First-principles data

* monoclinic hafnium zirconate (HfZrO4) [No. 7]: SevenNet-l3i5 (machine-learned potential) ΔE_mix vs. Pca21 HfO2 and Pca21 ZrO2 1.548 meV/atom